DFT results

When LiAl(SeO<sub>4</sub>)<sub>2</sub> in C2/m is calculated with r²SCAN, the n-type DOS effective mass is 0.62 m₀, the effective density of states at the conduction band edge at 300 K is 1.2e+19 per cm³, the CB1–CB2 separation is 1.01 eV, the effective mass of a hole (m*<sub>h</sub>) is 2.4 m₀, the density-of-states mass m<sub>d</sub>* for holes is 3.4 m₀ and the effective density of states for holes at T = 300 K is 1.6e+20 per cm³.
When Ba<sub>2</sub>Rh<sub>3</sub>PdSb<sub>4</sub> in P-4m2 is calculated with r²SCAN, the barium 5p occupation number per atom is 6.0, the centroid of the occupied Ba 5p PDOS (E<sub>F</sub> = 0) is -13.30 eV, the rhodium 4d occupation number per atom is 8.6, the centroid of the occupied Rh 4d PDOS (E<sub>F</sub> = 0) is -2.27 eV, the palladium 4d occupation number per atom is 9.4 and the centroid of the occupied Pd 4d PDOS (E<sub>F</sub> = 0) is -3.18 eV.
We ran HSE on KCeI<sub>4</sub> in C2/m and found that its theoretical min. direct gap is 3.53 eV.
We ran r²SCAN on Ni<sub>12</sub>SiSb<sub>3</sub> in P4/mmm and found that its elastic stiffness constant C<sub>11</sub> is 284 GPa, its elastic stiffness constant C<sub>12</sub> is 152 GPa, its elastic stiffness constant C<sub>13</sub> is 156 GPa, its elastic stiffness constant C<sub>33</sub> is 279 GPa, its elastic stiffness constant C<sub>44</sub> is 82.5 GPa and its elastic stiffness constant C<sub>66</sub> is 86.7 GPa.